Within PW91, rock salt InSb (Fm-3m, No. 225) is found to have a N(E) within ~0.2 eV of EF of 0.670 states/eV per atom and a Fermi-surface average of vF of 9.571 10⁵ m/s.
Within PET-OMat-S (machine-learned potential), Rh2PtRu3 (P3m1, No. 156) (-3% biaxial strain in the (0001) plane) is found to have an E_strain of 44.65 meV/atom and a mean biaxial stress (tension positive) of -18.20 GPa.
ordered Si0.5Ge0.4Sn0.1 (R3m, No. 160) (-1.6% biaxial strain in the (0001) plane) was studied in rev-vdW-DF2, where its N(E) within ~0.2 eV of EF equals 0.098 states/eV per atom.
Within PBEsol, Sc2GaN3 (Immm) is found to have a calculated band gap of 0.80 eV.
Within WC, NiCu2 (I4/mmm) is found to have a calculated band gap of 0.00 eV.
Within PBEsol, LuCl3 (P63/m, No. 176) (remark: without LO-TO splitting) is found to have a highest-frequency Γ mode without LO–TO splitting of 277 1/cm.
Within PBE, VN (P63/mmc, No. 194) (started as P63/mmc) is found to have an enthalpy of formation of -1.12 eV per atom. In experiments on VN (fcc, Fm-3m), the formation enthalpy is -1.125 eV/atom.
PbSiGe2 (P3m1, No. 156) was studied in PBE, where its N(E) within ~0.2 eV of EF equals 0.221 states/eV per atom and its Fermi-surface average of vF equals 4.312 10⁵ m/s.
ReTiTe4 (P-6m2, No. 187) (at 2 GPa) was studied in rev-vdW-DF2, where its net magnetization equals 0.02 μB/atom.
Ti2MoHfO8 (C2/m, No. 12) was studied in WC, where its N(E) within ~0.4 eV of EF equals 0.320 states/eV per atom, its spin polarization near the Fermi level equals 57.84 % and its highest spin magnetic moment among all atomic sites equals 1.232 Bohr magnetons.
B3NP2 (P3m1) (-0.75% uniaxial strain along [11-20]) was studied in HSE06@PBE, where its calculated minimum direct band gap equals 1.391 eV.
Within PBEsol, wurtzite CdTe (P63mc, No. 186) is found to have a lowest zone-center optical phonon frequency (negative if imaginary) of 26.94 1/cm.